Compound, Case, Functional, Remark, Result
triply Si-backbonded Si dangling-bond defect with additional O close to where HfO2 meets the (001) face of silicon, "0.7 Å deep in Si, interface 2, bottom Si(001)/HfO2 interface", r²SCAN, "one site in one model; the site was built around H, so may be tight; a lower structure may be missing; the passivant also bonds to other atoms; not checked against measurements", "ΔE_rxn for passivation (ref. molecular O2, E_F at Si midgap, neg. = exothermic) -4.80 eV; passivation energy E_pass (H2O in, H2 out, negative = exothermic) at midgap Fermi level of Si -2.31 eV"
nitrogen vacancy with an added oxygen atom near the interface of Al2SiO5 deposited on GaN(0001), "1.5 Å deep in GaN, interface 1, Ga-face (0001) GaN/Al2SiO5", HSE, one site in one model; the defect moves or rebonds away from this site; includes a wider rearrangement of the stack; not checked against measurements, "passivation reaction energy relative to O2 molecules, with the Fermi level at GaN midgap (negative if exothermic) -2.98 eV; passivation reaction energy (negative if exothermic) from H2O, releasing H2 (Fermi level at mid-gap of GaN) -0.37 eV"
an N vacancy with added O near the interface of Si2N2O on Si(001), 0.2 Å into the Si from interface 1, HSE, one site in one model; the defect moves or rebonds away from this site; not checked against measurements, "ΔE_rxn for passivation (ref. molecular O2, E_F at Si midgap, neg. = exothermic) -5.08 eV; passivation energy E_pass (H2O in, H2 out, negative = exothermic) at midgap Fermi level of Si -2.46 eV"
an N vacancy with added O near the interface of SiO2 on GaN(1-100), 0.5 Å into the GaN from interface 1, r²SCAN, one site in one model; includes a wider rearrangement of the stack; not checked against measurements, "passivation reaction energy relative to O2 molecules, with the Fermi level at GaN midgap (negative if exothermic) -4.79 eV; passivation reaction energy (negative if exothermic) from H2O, releasing H2 (Fermi level at mid-gap of GaN) -2.31 eV"
O-decorated V_S near the interface between amorphous HfO2 and monolayer WS2, d = 1.5 Å from interface 1 into ML WS2, HSE06+D3(BJ), one site in one model; not checked against measurements, "ΔE of passivation with an O2 molecular reference at E_F = E_midgap(1L WS2), negative = exothermic -4.46 eV; passivation reaction energy (negative if exothermic) from H2O, releasing H2 (Fermi level at mid-gap of monolayer WS2) -1.84 eV"
"As dangling bond (backed by one As, one Ga and one In) with added O near the interface of Al2O3 on As-terminated In0.5Ga0.5As(001)", "distance from interface 1 0.9 Å, within In0.5Ga0.5As, upper (001) face ending in As and adjoining Al2O3", r²SCAN, "one site in one model; the site was built around H, so may be tight; a lower structure may be missing; the passivant also bonds to other atoms; not checked against measurements", "passivation reaction energy relative to O2 molecules, with the Fermi level at In0.5Ga0.5As midgap (negative if exothermic) -2.92 eV; passivation reaction energy (negative if exothermic) from H2O, releasing H2 (Fermi level at mid-gap of In0.5Ga0.5As) -0.44 eV"
Si dangling bond (backed by three Si) with added O near the interface of SiO2 on Si0.75Ge0.25(001) strained to Si, 0.8 Å from interface 2 on the Si0.75Ge0.25 side, HSE, "one site in one model; the site was built around H, so may be tight; a lower structure may be missing; the passivant also bonds to other atoms; not checked against measurements", "passivation reaction energy relative to O2 molecules, with the Fermi level at Si0.75Ge0.25 midgap (negative if exothermic) -3.06 eV; passivation reaction energy (negative if exothermic) from H2O, releasing H2 (Fermi level at mid-gap of Si0.75Ge0.25) -0.44 eV"